{"compound": "YSeH", "space_group": "P-6m2", "system": "(11-20) surface, 7.6 Å film", "method": "LAK", "calculated smallest direct gap [eV]": 2.166}